DFT results

Compound  Space group  Case  Method  Remark  Result  experiment
orthorhombic Na3HF2  Immm  uniaxial strain ε = +0.8% along [001]  r2SCAN  -  lowest Γ-point phonon frequency excluding acoustic modes (imaginary reported as negative) 156.7 1/cm; average ε_∞ 2.090; directionally averaged long-wavelength refractive index 1.446  -
Zn3BiI3  Pm  -  LDA  -  calculated band gap 0.2 eV  -
monoclinic Cu2CdPbS2Se2  C2  applied [010]–[100] shear of +2.4%  r2SCAN+SOC  -  mean density of states in a window of roughly ±0.2 eV centred on E_F 0.213 states/eV per atom  -
Ti2CdN  Cmcm  -  PBEsol  -  bulk elastic modulus 142 GPa  -
tetragonal ZnScZr2  P4mm  same cell size and shape as MgScZr2  PBEsol  -  ρ(300 K) 91 μΩ cm  -
LaPtSi  I41md  -1% biaxial strain in the (001) plane  PBEsol  -  cell volume per atom 21 A^3/atom  -
tetragonal Sc3MgAg2  P4/mmm  -  HSE06  -  cell volume per atom 21 A^3/atom  -
trigonal Sn3GeS2Se6  P3m1  -1.6% isotropic strain within the (0001) plane  rVV10  -  strain energy 4.549 meV atom⁻¹; average in-plane normal stress (+ tensile, − compressive) -1.843 GPa  -
monoclinic Ba2HgO2Cl2  C2/m  same cell size and shape as Sr2HgO2Cl2  r2SCAN  without LO-TO splitting  highest-frequency Γ mode without LO–TO splitting 626 1/cm  -
trigonal CdBeZn2S4  P3m1  -  PBEsol  -  cell volume per atom 19 A^3/atom  -
bixbyite In2O3  -  +1.5% isotropic strain within the (111) plane  r2SCAN  -  unit-cell parameter a 10.21 Å; density 6.931 g/cm3; mean NN distance 2.147 Å; shortest bond length from O to its first coordination sphere 2.123 Å; longest center-to-vertex distance in the O coordination polyhedron 2.250 Å; strain perpendicular to the (111) plane -1.435 %  unstrained In2O3 (C-rare earth, Ia-3): a = 10.117 Å (298 K); unstrained In2O3 (cubic, Ia-3): density 7.18 g/cm³ (298 K)
monoclinic Ti2V3C4  C2/m  -  HISS  -  cell volume per atom 10 A^3/atom  -
monoclinic Ag4SiGeSeS5  Cm  -  SevenNet-l3i5 (machine-learned potential)  -  Voigt–Reuss–Hill shear modulus 12.02 GPa; Young's modulus E in the Hill approximation 33.35 GPa; highest Γ-point phonon frequency of the simulation cell 523.4 1/cm; mixing energy relative to Ag4SiGeSe6 and Ag4SiGeS6 in the Cm structure -2.602 meV atom⁻¹; ν_H 0.388; speed of sound (longitudinal, polycrystalline) 3.772 km/s  -
trigonal GaAl2NP2  P3m1  -1% isotropic strain within the (0001) plane  HSE06  -  unit-cell parameter a 3.564 Å; density 3.330 g/cm3; mean NN distance 2.141 Å; shortest bond length from Ga to its first coordination sphere 1.967 Å; longest center-to-vertex distance in the Ga coordination polyhedron 1.967 Å  -
rhombohedral Sc4SSe3Te2  R3m  -  r2SCAN  -  calculated lowest direct bandgap 1.400 eV  -
monoclinic CdIn2Se2Te2  C2  -  r2SCAN  doubtful  average ε_∞ 7.453; directionally averaged long-wavelength refractive index 2.730  -